SrAl4Ga2 (Pmm2) was studied in optB88-vdW (remark: doubtful: it includes the strain energy of another functional's geometry), where its ΔH_mix relative to SrGa6 (P4/mmm) and SrAl6 (P4/mmm) equals -24.54 meV atom⁻¹.